DFT results

Task: estimate the r2SCAN result for AgZnVO4 (I-4).
Answer: largest longitudinal e 0.27 C/m², largest longitudinal d 8.1 pC/N, largest shear d 24.9 pC/N, size of hydrostatic d 0.0 pC/N, largest longitudinal g 109 mV m/N and largest thickness coupling k2 1.1 %

Task: estimate the r2SCAN result for WZ AlAs.
Answer: largest longitudinal e 0.02 C/m², largest longitudinal d 0.2 pC/N, largest shear d 0.4 pC/N, size of hydrostatic d 0.2 pC/N, largest longitudinal g 2.1 mV m/N and largest thickness coupling k2 0.0 %

Q: What does r2SCAN give for tetragonal perovskite TiSnO₃ (P4mm, No. 99)?
A: The largest longitudinal e is 4.39 C/m², the largest longitudinal d is 73.7 pC/N, the largest shear d is 175 pC/N, the size of hydrostatic d is 28.7 pC/N, the largest longitudinal g is 186 mV m/N and the largest thickness coupling k2 is 34.6 %.

Task: estimate the r2SCAN result for Zr2Pd2InBi (I-42d).
Answer: largest longitudinal e 0.03 C/m², largest longitudinal d 0.3 pC/N, largest shear d 0.7 pC/N, size of hydrostatic d 0.0 pC/N, largest longitudinal g 1.2 mV m/N and largest thickness coupling k2 0.0 %

Q: What does r2SCAN give for the barium zinc titanium oxide BaZn₂Ti₂O₇ (Imm2, No. 44)?
A: The largest longitudinal e is 1.53 C/m², the largest longitudinal d is 40.7 pC/N, the largest shear d is 47.0 pC/N, the size of hydrostatic d is 18.8 pC/N, the largest longitudinal g is 253 mV m/N and the largest thickness coupling k2 is 20.2 %.

Q: What does r2SCAN give for the bismuth aluminum oxide BiAlO₃ (Pmc2₁, No. 26)?
A: The largest longitudinal e is 4.50 C/m², the largest longitudinal d is 36.4 pC/N, the largest shear d is 60.2 pC/N, the size of hydrostatic d is 32.4 pC/N, the largest longitudinal g is 139 mV m/N and the largest thickness coupling k2 is 33.6 %.

Q: What does r2SCAN give for AgGaSeS (Cc, No. 9)?
A: The largest longitudinal e is 0.29 C/m², the largest longitudinal d is 6.7 pC/N, the largest shear d is 16.8 pC/N, the size of hydrostatic d is 1.3 pC/N, the largest longitudinal g is 72.5 mV m/N and the largest thickness coupling k2 is 1.0 %.

Q: What does r2SCAN give for Ba3SrSi8O8N8 (P1)?
A: The largest longitudinal e is 0.52 C/m² and the largest clamped film e31f is 0.64 C/m².

Task: estimate the r2SCAN result for Ta₃Sb(PO₄)₆ (R3, No. 146).
Answer: largest longitudinal e 0.49 C/m², largest longitudinal d 8.3 pC/N, largest shear d 16.9 pC/N, size of hydrostatic d 0.9 pC/N, largest longitudinal g 70.9 mV m/N and largest thickness coupling k2 1.8 %

Task: estimate the r²SCAN+rVV10 and r²SCAN result for CuIn4AlSe8 (P-42m).
Answer: largest longitudinal e 0.29 C/m², largest longitudinal d 5.3 pC/N, largest shear d 10.0 pC/N, size of hydrostatic d 0.0 pC/N, largest longitudinal g 52.5 mV m/N and largest thickness coupling k2 1.1 %

Task: estimate the r2SCAN result for ordered BaHf₀.₇₅Ti₀.₂₅O₃ (Amm2, No. 38).
Answer: largest longitudinal e 1.15 C/m², largest longitudinal d 4.7 pC/N, largest shear d 7.9 pC/N, size of hydrostatic d 3.4 pC/N, largest longitudinal g 16.5 mV m/N and largest thickness coupling k2 1.7 %

Task: estimate the r2SCAN result for Cu2InAlSe4 (I-4).
Answer: largest longitudinal e 0.13 C/m², largest longitudinal d 1.8 pC/N, largest shear d 3.6 pC/N, size of hydrostatic d 0.0 pC/N, largest longitudinal g 18.1 mV m/N and largest thickness coupling k2 0.2 %